MACE-MPA-0 (machine-learned potential) predicts that LuWO4 in P2/c (+0.8% biaxial strain in the (010) plane) has a lowest optical phonon at the zone centre (negative if imaginary) of 73.24 cm⁻¹.
PET-OMat-S (machine-learned potential) gives hcp Cd in P63/mmc (at 1.5 GPa) (remark: doubtful: it relaxed to a cell whose proportions differ from the given one's by over 8%) a lowest optical phonon at the zone centre (negative if imaginary) of 38.67 cm⁻¹.
SevenNet-0 (machine-learned potential) gives Cs4RbCuO2Te in P4/mmm a lowest optical phonon at the zone centre (negative if imaginary) of 29.84 cm⁻¹.
PET-OMat-S (machine-learned potential) gives Ta2CrFe in Fm-3m (+3% biaxial strain in the (001) plane) a lowest optical phonon at the zone centre (negative if imaginary) of 140.4 cm⁻¹.
HSE06 predicts that NiSn4 in I4/mmm has a lowest optical phonon at the zone centre (negative if imaginary) of 25.49 cm⁻¹.
PBEsol predicts that ordered Hg0.4Zn0.6S0.4Se0.6 in R3m has a lowest optical phonon at the zone centre (negative if imaginary) of 21.06 cm⁻¹.
r2SCAN gives moganite (SiO2) (-1.5% biaxial strain in the (100) plane) a lowest optical phonon at the zone centre (negative if imaginary) of 67.16 cm⁻¹, a mean electronic relative permittivity of 2.413 and a long-wavelength refractive index (mean over directions) of 1.554. In experiments on unstrained SiO2 (phase not stated), the electronic permittivity is 2.3 (square of refractive index). In experiments on unstrained SiO2 (quartz, P3121), the refractive index is 1.55 (average index).
PET-OMat-S (machine-learned potential) gives Ga in Cmcm (at 12 GPa) a lowest optical phonon at the zone centre (negative if imaginary) of 65.42 cm⁻¹.